Calculated properties

* HfSiC2 (P3m1), Ga substituting for Si (site 3 of 3), 1 in 9: DFT-PBE (remark: doubtful: it includes the strain energy of another functional's geometry) substitution energy 1.84 eV
* ZrSeF2 (P4/mmm), Nb substituting for Zr, 1 in 8: MACE-MPA-0 (machine-learned potential) substitution energy 3.13 eV
* TiMo2NbS8 (P3m1, #156), Fe_Mo center (site 2 of 2), 1 in 6: SevenNet-l3i5 (machine-learned potential) (remark: doubtful: it includes the strain energy of another functional's geometry) substitution energy 1.67 eV
* PdTeSe (P3m1, #156), Br_Se center, 1 in 9: DFT (LDA) (remark: doubtful: it includes the strain energy of another functional's geometry) substitution energy -0.16 eV
* Ti3SnS8, Sc substituting for Ti in a sheet, 1 in 9: DFT-r2SCAN (remark: doubtful) substitution energy -0.35 eV
* NaSrIn3P4 (P-43m, #215), Cd_Na center, 1 in 4: r2SCAN+rVV10+SOC (remark: doubtful: it includes the strain energy of another functional's geometry) substitution energy 0.92 eV
* In6P5As (C222, #21), Zn_In center (next to 1 As and 3 P), 1 in 12: DFT-PBE substitution energy 0.61 eV
* Pb6SSe3Te2 (P3m1, #156), In_Pb center (site 6 of 6), 1 in 18: DFT-PBEsol substitution energy 0.53 eV
* MgCd2S2Se (Cm, #8), Cl_S center (next to 3 Cd and 1 Mg), under -2.4% of biaxial strain in the (11-20) plane (on the ordered crystal's own axes), 1 in 8: DFT-PBE (remark: doubtful: it includes the strain energy of another functional's geometry) substitution energy 0.72 eV
* Ca2ZnGe3H2 (Pm, #6), Rb_Ca center (site 1 of 2), 1 in 8: PET-OMat-S (machine-learned potential) substitution energy 1.83 eV
* Ba2HfZrO6 (P4/mmm, #123), Cl_O center (next to 2 Hf), 1 in 18: SevenNet-l3i5 (machine-learned potential) substitution energy 3.49 eV
* ZrPCl (P3m1, #156), O_Cl center, under +2.4% of biaxial strain in the (0001) plane, 1 in 9: PBE+D3(BJ) substitution energy -0.23 eV